Calculated properties

compound, case, theory, remark, result, experiment
Hf-alloyed SrTiO3 perovskite with 1 Hf on the Ti sublattice per 4 formula units, "biaxially strained (110) film, ε = +2%, space group P1, pseudo-cubic frame with a ≤ b", r2SCAN+rVV10, not checked against measurements; for one orientation of the dopants, "lattice constant a 3.958 Å; b lattice parameter 3.958 Å; c-axis lattice constant 4.025 Å; V/Z 63.02 Å3; average M–X–M angle between connected octahedra 168.0 °; maximum absolute deviation of the lattice angles α, β, γ from 90° 1.9 °", -
amorphous HfO2 on single-layer WSe2, Hf atom (bonded to 1 F at 1.91 Å and 7 O at 2.06 to 2.66 Å; bonded to the added F; 2.7 Å into the amorphous HfO2 from the interface) at an O dangling bond (backed by one Hf) with F in place of the O (charge 0; 1.3 Å into the amorphous HfO2 from the interface) in a stack, PBEsol ΔSCF on HSE06+D3(BJ) geometries, atoms' shifts narrowly missed their lab check; one small model of the interface; the frozen core made Hf's shifts 21% too large in test molecules, "defect-induced shift in the Hf 4f binding energy of the same atom 0.31 eV; Hf 4f chemical shift due to initial-state effects, relative to the same atom in the defect-free system 0.27 eV; contribution of final-state screening to the hafnium 4f XPS shift compared with the same atom without the defect 0.04 eV", -
breakdown of CH3CC already adsorbed on iridium (111) into CH3C* and adsorbed C, -, rev-vdW-DF2, "this method missed its lab check; the saddle has no imaginary mode on a rigid slab; the barrier may be too low, as DFT didn't follow the whole path", barrier height from the adsorbed reactant to the transition state 0.71 eV, -
gas-phase reaction InH2(NiPr2) → InH2 + NiPr2, -, a collision-limit estimate on ωB97M-V//PBE0-D3(BJ), not checked against measurements, "maximum possible log10 k∞ at 200 °C, k∞ in s⁻¹ -10.0; maximum possible log10 k∞ at 300 °C, k∞ in s⁻¹ -5.0; maximum possible log10 k∞ at 400 °C, k∞ in s⁻¹ -1.5", -
polar o-ZrO2 with 3.12% of the cations replaced by Ca and 1.56% of the O sites left vacant as compensation, "+1% biaxially strained (001) film, disorder represented by a single Zr31CaO63 SQS, concerted polarization flip, polar and spacer layers exchanging roles", r2SCAN+rVV10, this method missed its lab check; real films switch at far lower fields, "forward intrinsic coercive field (maximum-slope estimate from the switching path) 7.6 MV/cm; Ec,int from the path's maximum slope, backward direction 6.7 MV/cm", -
the reaction SiH3Cl* → SiH3* + Cl* on Si-terminated NiSi2(111) precovered with 3.3 (EtCp) per nm², 1.54 nm² cell, optB88-vdW//rev-vdW-DF2, "the same calculation in rev-vdW-DF2 missed its lab check on clean surfaces' barriers; the layer rearranges into a lower form than its reference; the layer has a lower arrangement that the search missed; the barrier may be too high, as the path starts above the reactants' lowest state; the surface itself rearranges; the search may have missed a lower arrangement of the layer", reverse activation barrier from the separately adsorbed products 1.48 eV, -
ZB gallium arsenide, substitutional Ag impurity at the Ga site (Ag(Ga)), r2SCAN with HSE06 band edges, "spin-orbit coupling matters here, and is left out; a charge may not be stable; less sure for a partly filled d or f shell", (0/-) level relative to the valence band maximum 0.36 eV; (0/-) level's depth below the conduction band minimum 0.99 eV, "GaAs (F-43m): defect level above the valence band 0.238 eV (single crystal, for Ag, acceptor)"
La_Hf at the 180° domain wall on (010) in polar orthorhombic Hf0.5Zr0.5O2 (space group Pca2_1), "with the tetragonal pattern kept and the polar layers in register, cations ordered in planes that alternate along c, at -2% biaxial strain across the polar axis, charge -1, defect at (0, 0, 0) of the non-polar parent's cell, one defect per 53 Å² of wall, wall moving with oxygen staying in its cation tetrahedron", r2SCAN+rVV10, "not checked against measurements; the periodic cell distorts the wall's potential step; a lower state, in which the wall leaves or distant rows reverse, isn't counted; corrected for a drift in the clean cell's energy; uncorrected for its images' field, which can attract the wall", "energy barrier for the domain wall to step through the defect in the easier direction 0.205 eV; migration barrier for the domain-wall step through the defect, harder direction 0.240 eV", -